- Co₂ScSnO₆ (space group R3): r2SCAN+U number of electrons in occupied 3d states per Co atom 7.1, VBM-referenced center of mass of the occupied Co 3d partial DOS -2.41 eV, number of electrons in occupied 3d states per Sc atom 1.2, VBM-referenced center of mass of the occupied Sc 3d partial DOS -3.28 eV, number of electrons in occupied 5s states per Sn atom 0.6, VBM-referenced center of mass of the occupied Sn 5s partial DOS -6.69 eV
- Rh₃Bi₂As₂ (space group P2₁/c): r2SCAN meta-GGA mean atomic volume 20.2 Å^3/atom